Compound & Case & Functional & Remark & Result \\
\hline
silicon vacancy close to the interface between an Al$_{2}$O$_{3}$ overlayer and 4H-SiC(0001) & 4.0 Å into the 4H-SiC from interface 2, the C face, (000-1), of 4H-SiC against Al2O3, at a site bonded to 4 C & TASK & one site in one model; a metastable level in HSE06; the defect moves or rebonds away from this site; the same calculation in HSE06 missed its lab check & transition level above valence band of 4H-SiC (+2/+1) 1.06 eV \\
a C dangling bond (backed by three C, a C on a Si site of the top layer) with added S near the interface of SiO2 on the polar faces of 4H-SiC (model 4) & 1.1 Å into the 4H-SiC from interface 1, the Si face, (0001), of 4H-SiC against SiO2 & HSE & one site in one model; a lower structure may be missing; its depth differs with its charge; this method missed its lab check & transition level above valence band of 4H-SiC (0/-1) 2.19 eV \\